Computed values

formula & space group & theory & nearest-neighbour bond length d(Pu–O) [Å] & nearest-neighbour bond length d(Tb–O) [Å] & nearest-neighbour bond length d(Eu–O) [Å] \\
\hline
PuTbEu$_2$O$_6$ & C2/m & r2SCAN meta-GGA & 2.20 & 2.24 & 2.36 \\